PBEsol+D3(BJ) run on CS2 (carbon disulfide) (Pnma) finished: lowest zone-center optical phonon frequency (negative if imaginary) = 24.37 cm⁻¹
r²SCAN+D3(BJ)-ATM run on Ca6SO2F6 (P-31m) finished: lowest zone-center optical phonon frequency (negative if imaginary) = 75.38 cm⁻¹, mean clamped-ion dielectric constant = 2.892, long-wavelength index of refraction (isotropic average) = 1.701, ne − no = -0.066
MACE-MPA-0 (machine-learned potential) run on Zr3Ta4C7 (R3m) finished: lowest zone-center optical phonon frequency (negative if imaginary) = 67.57 cm⁻¹
DFT-PBEsol run on Nb3Co2Mo2 (R-3m) finished: lowest zone-center optical phonon frequency (negative if imaginary) = 137.1 cm⁻¹
rVV10 run on C7H9NO6S (P-1) finished: lowest zone-center optical phonon frequency (negative if imaginary) = 50.91 cm⁻¹
PET-OMat-S (machine-learned potential) run on Hf3Ru4Zn (R-3m) finished: lowest zone-center optical phonon frequency (negative if imaginary) = 93.62 cm⁻¹
DFT-PBEsol run on Au8Sn3 (C2/m) finished: lowest zone-center optical phonon frequency (negative if imaginary) = 28.37 cm⁻¹
DFT (LDA) run on SrPtH4 (Immm) finished: lowest zone-center optical phonon frequency (negative if imaginary) = 105.3 cm⁻¹
rVV10 run on Sc2Se2Te (R3m) finished: lowest zone-center optical phonon frequency (negative if imaginary) = 55.94 cm⁻¹
MACE-MPA-0 (machine-learned potential) run on Pd2BiTe (P-6m2) finished: lowest zone-center optical phonon frequency (negative if imaginary) = 64.47 cm⁻¹
DFT-PBEsol run on Rh4AgCu (Amm2) finished: lowest zone-center optical phonon frequency (negative if imaginary) = 97.16 cm⁻¹
SevenNet-0 (machine-learned potential) run on CaScSeS (R3m) finished: lowest zone-center optical phonon frequency (negative if imaginary) = 139.4 cm⁻¹
MACE-MPA-0 (machine-learned potential) run on GdLaO3 (P63/mmc) finished: lowest zone-center optical phonon frequency (negative if imaginary) = -96.97 cm⁻¹
DFT-PBEsol run on Sr4ZnCdSi4O2S12 (P-4) finished: lowest zone-center optical phonon frequency (negative if imaginary) = 41.55 cm⁻¹, mean clamped-ion dielectric constant = 4.661, long-wavelength index of refraction (isotropic average) = 2.159, ne − no = 0.074
SevenNet-l3i5+D3(BJ) (machine-learned potential) run on Hf4SnS9Se (P3m1) finished: lowest zone-center optical phonon frequency (negative if imaginary) = 15.56 cm⁻¹
PET-MAD-S 1.6 (machine-learned potential) run on Sc5Bi4Te (Immm) finished: lowest zone-center optical phonon frequency (negative if imaginary) = 26.90 cm⁻¹